Simulation summary

formula  space group  method  remark  ω_max(Γ) [cm⁻¹]
Ti2Ir2Co2MgGa  P-4m2  GGA-PBEsol  without LO-TO splitting  379
PbCdSe2  P3m1  SevenNet-l3i5 (machine-learned potential)  without LO-TO splitting  168
PtIr3Al4  Im-3m  MACE-MPA-0 (machine-learned potential)  without LO-TO splitting  298
YOs2  Fd-3m  GGA-PBEsol  without LO-TO splitting  218